1. CsCuTe [P213]: r2SCAN+rVV10 mean specific surface energy of the Wulff polyhedron 0.29 J/m², equilibrium crystal shape (ECS) flatness 1, elongation of the Wulff polyhedron 1, particle sphericity from the Wulff construction 0.94, formation energy of a 5-nanometer particle -0.584 eV/atom
2. Re₂W₃Ba₃Cs₂O₂₀ [No. 88]: DFT (r2SCAN) mean specific surface energy of the Wulff polyhedron 0.24 J/m², percentage area of the main crystallographic form in the equilibrium habit 56 %, equilibrium crystal shape (ECS) flatness 3.06, elongation of the Wulff polyhedron 1, particle sphericity from the Wulff construction 0.76, formation energy of a 5-nanometer particle -2.486 eV/atom
3. lanthanum palladium silicide LaPd₅Si [No. 123]: DFT (r2SCAN) mean specific surface energy of the Wulff polyhedron 1.37 J/m², percentage area of the main crystallographic form in the equilibrium habit 37 %, equilibrium crystal shape (ECS) flatness 1.01, elongation of the Wulff polyhedron 1, particle sphericity from the Wulff construction 0.96, formation energy of a 5-nanometer particle -0.568 eV/atom
4. TaSn₂Ba₃KO₁₀ [No. 123]: DFT (r2SCAN) mean specific surface energy of the Wulff polyhedron 0.62 J/m², percentage area of the main crystallographic form in the equilibrium habit 62 %, equilibrium crystal shape (ECS) flatness 3.21, elongation of the Wulff polyhedron 1